DFT results

Crystal	System	Theory	Remark	Apparent activation energy relative to the gas-phase reactant [eV]
N₂H₄* dissociation to NH₂NH* and H* on the Mo(110) surface at a Cp precoverage of 1.7 nm⁻²	1.75 nm² surface supercell	r2SCAN+rVV10//rev-vdW-DF2	the same calculation in rev-vdW-DF2 missed its lab check on clean surfaces' barriers; any barrier to entering the layer is left out	-1.09